Simulation summary

formula & symmetry & theory & Frohlich binding (hole) [meV] & Frohlich binding (electron) [meV] \\
\hline
CuPt-ordered InAs0.5P0.5 & - & r²SCAN & 8 & 3 \\
calcium zinc nitride Ca2ZnN2 & I4/mmm, #139 & r²SCAN & 97 & 121 \\
ordered Cd0.75Zn0.25Te & I-42m, #121 & r²SCAN & 14 & 6 \\
forsterite (Mg2SiO4) & - & r²SCAN & 379 & 158 \\
MgHgSeS & R3m, #160 & r²SCAN & 35 & 14 \\
Cu2CdSiTe2Se2 & Fmm2, #42 & r²SCAN & 8 & 4 \\
HgCd3Te4 & P-4m2 & r²SCAN & 12 & 4 \\
Ag2ZnSiSe4 & I-4 & r²SCAN & 21 & 9 \\